* SiO₂ on strained Si₀.₇₅Ge₀.₂₅(001), lattice-matched in-plane to Si, Si dangling bond (backed by two Si and one Ge, a model of the Pb1 centre) near the interface, 1.0 Å into the Si0.75Ge0.25 from interface 1, total charge +1, reaction: Si-H + H on an anion → bare Si + H2: r²SCAN (remark: one path at one site in one model; the H2 is bound to the site; the reactants have a lower arrangement; the same calculation in HSE06 missed its lab check) initial-state energy relative to an isolated neutral dangling bond, gas-phase H₂ and a hole at the valence-band maximum of Si₀.₇₅Ge₀.₂₅ 0.48 eV